amorphous InGaZnO4 (cooled at 270 K/ps), Zn atom (neighbours O at 1.95, 2.01 and 2.04 Å; H at 1.59 Å; nearest metal Zn at 2.71 Å; 1.59 Å from the defect) at interstitial H (charge -1; as H on metal; nearest metals Zn at 1.6 Å, Zn at 2.0 Å, In at 2.7 Å, Ga at 2.8 Å and Zn at 3.1 Å) | HSE06 ΔSCF on r2SCAN geometries (remark: not checked against measurements; a learned potential made the glass; usually not the lowest form at this charge; includes a lasting rearrangement of the glass; without the cell's charged background, about 0.2 eV higher per unit of positive charge) | E_B(Zn 2p) − ⟨E_B(Zn 2p, defect-free film)⟩ -0.21 eV